Calculations on ordered BeTe₀.₅S₀.₅ (I4̄2d) with r²SCAN yield a ρ of 4.06 g cm⁻³, an energy above the lowest-energy combination of other phases of 72 meV atom⁻¹ and an energy of cohesion of 3.98 eV per atom. Calculations on RuLi₂O₃ (C2/m) with r²SCAN yield a ρ of 5.18 g cm⁻³, an energy above the lowest-energy combination of other phases of -7 meV atom⁻¹, an energy of cohesion of 4.71 eV per atom and an electronic DOS g(EF) of 0.02 per eV per atom. With r²SCAN, we obtain for Ti₂CoS₄ (C2/m) a ρ of 4.12 g cm⁻³, an energy above the lowest-energy combination of other phases of -4 meV atom⁻¹, an energy of cohesion of 5.04 eV per atom and an electronic DOS g(EF) of 0.38 per eV per atom. With r²SCAN, we obtain for Cu₅SrP₃ (Cmcm) a ρ of 6.11 g cm⁻³, an energy above the lowest-energy combination of other phases of -5 meV atom⁻¹, an energy of cohesion of 3.92 eV per atom and an electronic DOS g(EF) of 0.35 per eV per atom. With GGA-PBEsol, we obtain for CdLa₂Ge₃ (Pnma) a ρ of 6.95 g cm⁻³, an energy above the lowest-energy combination of other phases of 8 meV atom⁻¹ and an electronic DOS g(EF) of 0.19 per eV per atom. With r²SCAN, we obtain for Ga₂GeTe (I4̄2d) a ρ of 5.31 g cm⁻³, an energy above the lowest-energy combination of other phases of -20 meV atom⁻¹ and an energy of cohesion of 3.20 eV per atom. Calculations on GaNiGe (F4̄3m) with r²SCAN yield a ρ of 7.51 g cm⁻³, an energy above the lowest-energy combination of other phases of 30 meV atom⁻¹, an energy of cohesion of 4.06 eV per atom and an electronic DOS g(EF) of 0.33 per eV per atom. Calculations on KSbB₂O₆ (Cc) with r²SCAN yield a ρ of 3.75 g cm⁻³, an energy above the lowest-energy combination of other phases of -7 meV atom⁻¹ and an energy of cohesion of 5.50 eV per atom. Calculations on In₃Ni₉H₂ (P3̄m1) with r²SCAN yield a ρ of 9.42 g cm⁻³, an energy above the lowest-energy combination of other phases of 21 meV atom⁻¹, an energy of cohesion of 3.95 eV per atom and an electronic DOS g(EF) of 0.60 per eV per atom. With r²SCAN, we obtain for mu-Co₇Mo₆ a ρ of 9.84 g cm⁻³, an energy above the lowest-energy combination of other phases of 83 meV atom⁻¹, an energy of cohesion of 5.06 eV per atom and an electronic DOS g(EF) of 0.86 per eV per atom. Calculations on tetragonal Na₃PS₄ (P4̄2₁c) with r²SCAN yield a ρ of 2.22 g cm⁻³, an energy above the lowest-energy combination of other phases of -46 meV atom⁻¹ and an energy of cohesion of 3.36 eV per atom. Measurements on Na3PS4 (cubic, I-43m) find a density of 2.2 g/cm³ (approximate value). Calculations on rock-salt ThC (Fm3̄m) with r²SCAN yield a ρ of 10.51 g cm⁻³, an energy of cohesion of 7.19 eV per atom and an electronic DOS g(EF) of 0.395 per eV per atom. When it is measured, the density is 10.67 g/cm³ (NaCl type, X-ray density) and the cohesive energy is 1435 kJ/mol (heats of formation). With r²SCAN, we obtain for GdI₂Br (C2/m) a ρ of 4.52 g cm⁻³, an energy above the lowest-energy combination of other phases of 4 meV atom⁻¹ and an energy of cohesion of 3.75 eV per atom. Calculations on TaLi₇O₆ (R3) with r²SCAN yield a ρ of 4.21 g cm⁻³, an energy above the lowest-energy combination of other phases of 36 meV atom⁻¹ and an energy of cohesion of 4.94 eV per atom. With vdW-DF3-opt2, we obtain for SnAgCu (P6₃/mmc) a ρ of 8.97 g cm⁻³ and an electronic DOS g(EF) of 0.291 per eV per atom. Calculations on ScBi₂S₄Br (C2/m) with r²SCAN+rVV10 yield a ρ of 5.82 g cm⁻³, an energy above the lowest-energy combination of other phases of 1 meV atom⁻¹ and an energy of cohesion of 3.97 eV per atom. With r²SCAN, we obtain for Ba3Ta2O7 (I4/mmm) a ρ of 8.15 g cm⁻³, an energy of cohesion of 6.58 eV per atom and an electronic DOS g(EF) of 0.23 per eV per atom. Calculations on Tm₂O₂CN₂ (P3̄m1) with r²SCAN+rVV10 yield a ρ of 7.43 g cm⁻³ and an energy above the lowest-energy combination of other phases of -63 meV atom⁻¹. With r²SCAN, we obtain for NiVP (Pnma) a ρ of 6.67 g cm⁻³, an energy above the lowest-energy combination of other phases of -38 meV atom⁻¹, an energy of cohesion of 5.07 eV per atom and an electronic DOS g(EF) of 0.50 per eV per atom. Calculations on YAuIn (P-62m) with r²SCAN yield a ρ of 9.74 g cm⁻³, an energy above the lowest-energy combination of other phases of -75 meV atom⁻¹, an energy of cohesion of 4.18 eV per atom and an electronic DOS g(EF) of 0.34 per eV per atom. Calculations on ordered Ba₀.₈Ca₀.₂TiO₃ (P4/mmm) with r²SCAN yield a ρ of 5.69 g cm⁻³, an energy above the lowest-energy combination of other phases of 22 meV atom⁻¹ and an energy of cohesion of 6.44 eV per atom. Calculations on Cu₃Te₂S (Cmcm) with HSE06 yield a ρ of 6.05 g cm⁻³ and an energy above the lowest-energy combination of other phases of 17 meV atom⁻¹. With r²SCAN, we obtain for ordered CuTe₀.₂₅S₀.₇₅ (Pmn2₁) a ρ of 5.26 g cm⁻³, an energy above the lowest-energy combination of other phases of 36 meV atom⁻¹, an energy of cohesion of 3.54 eV per atom and an electronic DOS g(EF) of 0.69 per eV per atom. With r²SCAN, we obtain for ZrHf₃O (Cm) a ρ of 11.49 g cm⁻³, an energy above the lowest-energy combination of other phases of 59 meV atom⁻¹, an energy of cohesion of 6.67 eV per atom and an electronic DOS g(EF) of 0.53 per eV per atom. With r²SCAN, we obtain for Ni₃ZrGe₂ (C2/m) a ρ of 8.25 g cm⁻³, an energy above the lowest-energy combination of other phases of 16 meV atom⁻¹, an energy of cohesion of 5.11 eV per atom and an electronic DOS g(EF) of 0.51 per eV per atom. With r²SCAN+rVV10, we obtain for Ga4GeSb2Te (I-42m) a ρ of 5.49 g cm⁻³, an energy above the lowest-energy combination of other phases of 5 meV atom⁻¹ and an energy of cohesion of 3.25 eV per atom. Calculations on Cd₂SiO₄ (Pnma) with r²SCAN yield a ρ of 4.85 g cm⁻³, an energy above the lowest-energy combination of other phases of 47 meV atom⁻¹ and an energy of cohesion of 4.62 eV per atom. Calculations on In₃CuP₂Te₂ (P4̄m2) with r²SCAN+rVV10 yield a ρ of 5.46 g cm⁻³, an energy above the lowest-energy combination of other phases of 12 meV atom⁻¹ and an energy of cohesion of 3.35 eV per atom. With r²SCAN, we obtain for SrAl₉ZrO₁₈B (P6₃/m) a ρ of 4.24 g cm⁻³, an energy above the lowest-energy combination of other phases of 0 meV atom⁻¹ and an energy of cohesion of 6.55 eV per atom. Calculations on Ta₆Ca₃O₁₁ (P3̄m1) with r²SCAN+rVV10 yield a ρ of 8.79 g cm⁻³, an energy above the lowest-energy combination of other phases of 110 meV atom⁻¹ and an energy of cohesion of 7.19 eV per atom. With r²SCAN, we obtain for Sc3SeS2 (P-3m1) a ρ of 4.15 g cm⁻³, an energy above the lowest-energy combination of other phases of 47 meV atom⁻¹, an energy of cohesion of 5.43 eV per atom and an electronic DOS g(EF) of 0.53 per eV per atom. Calculations on Y2ScS3 (P-3m1) with r²SCAN+rVV10 yield a ρ of 4.46 g cm⁻³, an energy above the lowest-energy combination of other phases of 17 meV atom⁻¹, an energy of cohesion of 5.92 eV per atom and an electronic DOS g(EF) of 0.47 per eV per atom.